MnNiAs in P$\bar{6}$2m | DFT (r2SCAN) | cell volume per atom 14 Å3/atom
TaCo in Pm$\bar{3}$m | DFT (r2SCAN) | cell volume per atom 14 Å3/atom